Simulation summary

DFT (r2SCAN) gives Hf4ScC3N2 (space group R-3m) a bulk modulus B of 244 GPa.